First-principles data

Formula	System	Method	Result
the second transition state in the aqueous cleavage of the Ga-O bond of GaF2(H2O)-OGa(OH)2(H2O) (a cluster model of Ga2O3) by HF with H3O⁺	3 further explicit waters, etchant at 1 mol/L, its parts already together, a path on which the metal first binds the new group; at this point: H transfer	ωB97M-V/SMD//B3LYP-D4	bond order (Wiberg) of the Ga–O linkage to the departing fragment 0.33; IAO partial charge of the central Ga 1.39 e; intrinsic atomic orbital (IAO) charge of the departing oxygen -0.69 e
intermediate of the GaF2(H2O)-OGa(OH)2(H2O) + HCl reaction (Ga2O3 cluster model, Ga–O cleavage, in water)	3 further explicit waters, etchant at 1 mol/L, its parts already together, a path on which the metal first binds the new group; at this point: with the bond whole and a new group other than water on the metal	ωB97M-V/SMD//B3LYP-D4	bond order (Wiberg) of the Ga–O linkage to the departing fragment 0.40; Wiberg bond index of the newly formed Ga–Cl bond 0.71